## reaction IrCp(CO)2* → IrCp(CO)* + CO* on Ir(111) precovered with 5.0 O per nm², 1.61 nm² surface supercell
r2SCAN+rVV10//rev-vdW-DF2 results
remark: the same calculation in rev-vdW-DF2 missed its lab check on clean surfaces' barriers; it binds differently on the clean surface
transition-state energy relative to that on the clean surface, both referenced to the gas phase: 0.86 eV

## Zr diffusion along the symmetrical [1-10] tilt boundary (Σ = 3, (112) boundary plane) in face-centred cubic Cu
RPBE results
remark: the same calculation in r2SCAN missed its lab check
Zr–V pair migration energy along [1-10] (Cu sites): 0.64 eV
Zr–V pair migration energy along [11-1] (Cu sites): 1.16 eV
E_m of the Zr interstitial/interstitialcy along [1-10]: 0.74 eV
E_m of the Zr interstitial/interstitialcy along [11-1]: 1.16 eV

## C2H6 adsorbed on aminated monoclinic HfO2(001), with 3.8 bridging NH2 and 3.8 bridging OH per nm², coverage 0.95 per nm², intact
RPBE-D3//r2SCAN+rVV10 results
remark: not checked against measurements; the surface is metastable, as it has a lower form
ΔE_ads (negative means binding): -0.34 eV

## Ni(CO)(ads) on (Al,Ni)-terminated NiAl(110) with Al(CH3)(ads) already present at 4.3 nm⁻², 0.94 nm² surface supercell
rev-vdW-DF2 results
minimum adsorbate–surface Ni–Al distance: 2.42 Å
shortest Ni(adsorbate)–Ni(surface) bond length: 2.69 Å
Ni–C bond length in the adsorbate: 1.75 Å
C–O bond length in the adsorbate: 1.16 Å

## beta-gallium oxide (C2/m), iron-zinc pair (Fe_Ga–Zn_Ga), charge -1, spin 5/2, on the Ga site with 4 O at a mean 1.84 Å and the Ga site with 6 O at a mean 2.00 Å, about C1 symmetry, nucleus: O with 2 Ga at 1.83 Å and 1 Fe at 1.97 Å, 1.97 Å from the atom with the most spin
DD-PBE0 on HSE06 geometries results
¹⁷O isotropic hyperfine coupling constant: -15.7 MHz
¹⁷O anisotropic HFCC A_aniso (A∥ = A_iso + 2A_aniso): -1.97 MHz
¹⁷O C_Q: 5.98 MHz
∫(ρ↑ − ρ↓) dV over the atom's Voronoi cell: 0.098 electrons

## GaAs(110) with every top-layer Ga capped by one OH group and every top-layer As capped by one H, recoil ejection of AsH from the surface, recoil group: whole AsH, direction: outward normal, As-Ga bonds to surface: 3, depth of group's As below highest atom: 2.08 Å, cell: 1.35 nm², temperature: 0 K
DFT (r2SCAN) results
mean length of its As-Ga bonds to the surface before the kick: 2.45 Å
intragroup As-H bond length before the kick: 1.51 Å
net Bader (AIM) charge on the group in the pre-recoil state: -0.44 e
atoms-in-molecules (AIM) charge on the kicked As before the impulse: -0.29 e
mean Bader charge ⟨q_Ga⟩ of its bonding partners before the recoil: 0.97 e

## MnCl2(10-14) facet, reaction Mn* + 2 Cl* + C2H6(g) → Mn vacancy + MnCl(C2H5)(g) + HCl(g) at a top Mn atom (originally bonded to 5 Cl), surface unit cell of 1.58 nm²
ωB97M-V//r2SCAN+rVV10 results
remark: r2SCAN+rVV10 missed its lab check on which materials etch
overall reaction energy, normalized per atom removed: 5.29 eV

## otherwise clean Ge(001)-2×1, reaction H* + Br* → HBr(g) (recombinative desorption) at neighbouring atoms of two dimers in one row (Ge-H and Sn-Br), 2.56 nm² cell
HSE06-D3(BJ)//r2SCAN+rVV10 results
remark: r2SCAN+rVV10 missed its lab check on barriers; no saddle was found
energy barrier: 1.84 eV

## bulk CuBr (F-43m), etch reaction CuBr(s) + PMe3(g) → CuBr(PMe3)(g)
r2SCAN+rVV10 results
overall reaction energy, normalized per atom removed: 0.01 eV

## H interstitial in amorphous In-Ge-O (In:Ge = 5:1), charge state -1, H bonded to two In atoms (1.81 and 2.09 Å), closest O 2.42 Å away from H
DFT (r2SCAN) results
remark: a learned potential made the glass; this method's wavenumbers just missed their lab check
harmonic ν_max of H: 1494 cm^-1
H Bader charge: -0.42 e

## metathesis reaction ZrHF3 + SiH4 → ZrH2F2 + SiH3F in the gas phase
transition-state theory with Eckart tunneling on ωB97M-V//ωB97X-D3(BJ) results
remark: not checked against measurements
decadic logarithm of the reaction rate constant in cm³ per molecule per second at 100 °C in the high-pressure limit: -27.2
decadic logarithm of the reaction rate constant in cm³ per molecule per second at 200 °C in the high-pressure limit: -24.3
decadic logarithm of the reaction rate constant in cm³ per molecule per second at 300 °C in the high-pressure limit: -22.3
decadic logarithm of the reaction rate constant in cm³ per molecule per second at 400 °C in the high-pressure limit: -21.0

## galena (lead sulfide), copper replacing lead (Cu_Pb)
DD-RSH-CAM results
nearest-neighbour Cu–S distance, charge state -1: 2.35 Å
off-center displacement of Cu (charge state -1): 1.18 Å

## (001) facet of monoclinic ZrO2 hydroxylated to 7.5 bridging OH sites per nm², band of the bend of OH bonded to two Zr (the 2nd highest in wavenumber of 4 such; one mode per cell) at the reacting site before the step O-H* + SiMe3(NMe2) → O-SiMe3* + HNMe2, 1.1 nm² supercell
rev-vdW-DF2 results
remark: such values missed their lab check in r2SCAN+rVV10
harmonic vibrational frequency: 672 cm^-1

## monoclinic (P21/c) HfO2 with Al on 9.38% of the cation sites and P on 9.38% of the cation sites, stress-free, one quasi-random Hf26Al3P3O64 cell
r2SCAN+rVV10 results
remark: not checked against measurements
Hill-averaged bulk modulus: 188 GPa
isotropic aggregate shear modulus, (G_V + G_R)/2: 83 GPa

## F diffusion away from the bulk at the Si-terminated IrSi(011) surface, lattice setting b < a < c, 1.3 × 10¹⁴ F atoms/cm², initial state the most stable site at depth ≤ 2.15 Å, final state the most stable surface site
rev-vdW-DF2 results
remark: not checked against measurements; a host atom moved far off its site; the saddle leads to a state with a displaced host atom
overall activation energy (no ZPE): 1.47 eV
ZPE correction to E_a: -0.01 eV
frequency prefactor evaluated at 300 °C: 3.6e+12 s⁻¹

## alpha-quartz SiO2 (P3221), C on O's site next to interstitial K, net spin 1 μB at charge +2 and 2 μB at charge +1, in a metastable form at charge +1
HISS results
remark: it has rearranged away from the named sites; this method missed its lab check
trap level E_t − E_v (2+/+): 2.24 eV
trap depth E_c − E_t (2+/+): 6.74 eV

## rhodium aluminide (Pm-3m), nickel diffusion by exchange with a vacancy, Al-site species + V_Al pair, chemical-potential range cut off by elemental precipitation or spontaneous vacancies, stability against other compounds not imposed
RPBE on r2SCAN geometries results
remark: the same calculation in r2SCAN missed its lab check; diffusion in real samples may be far faster
E_a for diffusion, equilibrium c_v, Rh-rich: 2.73 eV
E_a for diffusion, equilibrium c_v, Al-rich: 4.31 eV

## RuTi (Pm-3m), indium diffusion by exchange with a vacancy, Ti-site species + V_Ti pair, chemical-potential range cut off by elemental precipitation or spontaneous vacancies, stability against other compounds not imposed
PBEsol on r2SCAN geometries results
remark: the same calculation in r2SCAN missed its lab check; an upper bound; diffusion in real samples may be far faster
E_a for diffusion, equilibrium c_v, Ru-rich: 4.91 eV
E_a for diffusion, equilibrium c_v, Ti-rich: 6.42 eV

## gold (Fm-3m), F at a vacancy trap site, vacancy creation plus F insertion beside 12 Au, HF dissociating to supply F and give off H2
r2SCAN+rVV10 on rescaled r2SCAN geometries results
remark: not checked against measurements
energy of solution ΔE_sol (ZPE not included): 1.69 eV

## sapphire (alumina), hafnium-hydrogen pair (Hf_Al–H_i), charge -1, spin 1/2, about C1 symmetry, nucleus: Al with 6 O at 1.83 to 2.00 Å, 2.89 Å from the atom with the most spin
PBEsol on HSE06 geometries results
²⁷Al quadrupolar coupling constant: -4.50 MHz
∫(ρ↑ − ρ↓) dV over the atom's Voronoi cell: 0.009 electrons

## the gas-phase protolysis ScBr3 + (CH3)2NNH2 → Sc(CH3N(CH3)NH)Br2 + HBr
collision-limit rate theory on PBE0-D3(BJ)//ωB97X-D3(BJ) results
remark: the same calculation in ωB97M-V missed its lab check on rates; no saddle was found, and the real rate may be far lower; the pair may be trapped as a complex
log10 of an upper limit on the rate constant (cm³ molecule⁻¹ s⁻¹) at 100 °C in the high-pressure limit: -12.2
log10 of an upper limit on the rate constant (cm³ molecule⁻¹ s⁻¹) at 200 °C in the high-pressure limit: -11.9
log10 of an upper limit on the rate constant (cm³ molecule⁻¹ s⁻¹) at 300 °C in the high-pressure limit: -11.6
log10 of an upper limit on the rate constant (cm³ molecule⁻¹ s⁻¹) at 400 °C in the high-pressure limit: -11.4

## decomposition of HCOOH* to COOH* + H* on the (321) surface of molybdenum precovered with ethylbenzene at 1.2 molecules per square nanometer, 1.67 nm² cell, PhEt: ethylbenzene
optB88-vdW//rev-vdW-DF2 results
remark: the same calculation in rev-vdW-DF2 missed its lab check on clean surfaces' barriers; any barrier to entering the layer is left out
energy of the activated complex relative to the reactant in the gas phase: -1.43 eV

## amorphous mixed oxide of indium, gallium and zinc in the atomic proportions 1:1:4, O atom (bonded to 3 Zn at 1.89 to 1.95 Å), quenched structure 6, no defects
r2SCAN with semicore states results
remark: such values missed their lab check; a learned potential made the glass
nuclear quadrupole coupling constant C_Q of ¹⁷O: 4.65 MHz

## Ge(GeH3)(SiH3)2-H in water, pre-attack state, target bond denoted by the dash
ωB97M-V/SMD//B3LYP-D4 results
WBI of the Ge–H bond to the leaving group: 0.96
partial charge on the central Ge from IAO population analysis: -0.08 e
leaving-hydrogen IAO charge: -0.06 e
orbital energy of the HOMO: -9.432 eV
LUMO energy level (E_LUMO, potentially a diffuse state): 1.057 eV

## bixbyite indium oxide (Ia-3), interstitial nitrogen atom (N_i), defects of charge +3, ignoring scattering from mobile carriers
PBEsol (partly with r2SCAN force constants) + T-matrix and Boltzmann transport results
remark: the same calculation in r2SCAN missed its lab check on dopants that give free carriers; the defect's scattering is probably a little low; rough, as it's largely extrapolated to long waves; rough, as an atom is too loosely held to be harmonic
lattice thermal conductivity at room temperature for a defect concentration of 1 × 10²¹ cm⁻³: 4.35 W/m-K

## WSe2 (2H polytype, P63/mmc) containing 3.2×10²⁰ N atoms per cm³ on 1% of its Se lattice sites, neutral dopants periodically arranged in the layered bulk, cell fixed to the undoped r2SCAN+rVV10 one, spin-orbit interaction omitted
TASK on r2SCAN+rVV10 geometries results
remark: not checked against measurements; its carriers are neither clearly free nor bound; the valence band edge is ill-defined
ΔE on doping, lowest split VBM level (minority spin): -0.285 eV
minority-spin spectral weight of the lowest level of the split valence band edge: 32 %
dopant-induced shift ΔE of the second-lowest sublevel of the minority-spin valence-band edge: 0.214 eV
spectral weight of the second-lowest-energy component of the split valence band maximum in the minority-spin channel: 65 %

## amorphous mixed oxide of indium, gallium and zinc in the atomic proportions 1:2:1, In atom (bonded to 5 O and 1 H; to 5 O without the defect; 2.08 Å from the defect) at interstitial H (charge -1; as H on metal; nearest metals Ga at 1.6 Å, In at 2.1 Å, Zn at 2.9 Å, Zn at 3.4 Å and Zn at 3.4 Å)
HSE06 on r2SCAN geometries results
remark: such values missed their lab check, which had only other elements; a learned potential made the glass; usually not the lowest form at this charge; includes a lasting rearrangement of the glass
C_Q (e²qQ/h) of ¹¹⁵In: -335 MHz

## clean Al(111), C atom (bonded to F and 2 C; one of 2 alike) of intact adsorbed hexafluorobutadiene, coverage 0.91 × 10¹⁴ cm⁻²
PBEsol ΔSCF on r2SCAN+rVV10 geometries results
remark: its lab check passed, but had no case like this; at best metastable, as a reacted form is lower
binding energy of the C 1s photoemission line (zero at the Fermi level, calibrated using one measured line): 286.34 eV

## ordered PbZr0.5Ti0.5O3 (R3m), manganese replacing zirconium (Mn_Zr), μ_i = μ_i(pure element) for every species
hybrid DFT (HSE06) results
remark: a hybrid suits this metal reservoir poorly; not checked against measurements
charge-state -3 formation energy (E_F at the VB maximum): 11.97 eV

## clean Ag(111), ordered monolayer of the carboxylic acid C12H22O2 (R-COOH → RCOO* + ½ H2, R = undec-10-enyl)
optB88-vdW on rev-vdW-DF2 geometries results
remark: this kind of calculation missed its lab check
grafting density σ with minimum energy per molecule (σ = 3.97, 4.63 or 5.56): 5.56 molecules/nm²

## a-Si2N2O, reaction Si-N + HCl → Si-Cl + H-N of one molecule with one Si-N bond, single site selected for a low product, r(Si–N) = 1.87 Å, 1 O + 3 N on the attacked Si, 3 Si on the leaving N, angles to the bond 89°/153°
r2SCAN+rVV10 results
remark: this method missed its lab check on reaction energies; a learned potential made the glass
Δ_rG at 25 °C and gas partial pressures of 1 bar each: -0.67 eV
Δ_rG at 400 °C and gas partial pressures of 1 bar each: -0.06 eV
Δ_rG at 900 °C and gas partial pressures of 1 bar each: 0.73 eV

## the aqueous cleavage of the Si-H bond of SiH(GeH3)2-H (a cluster model of SiGe) by NH2O⁻, 3 further explicit waters, etchant at 1 mol/L, associative path
r2SCAN-D4/SMD//B3LYP-D4 results
remark: this method missed its lab check; no saddle was found, so a constrained structure stands in for it
Gibbs free energy of the first transition state (Si-O bond formation) relative to the separated reactants at 25 °C: 28.0 kJ mol⁻¹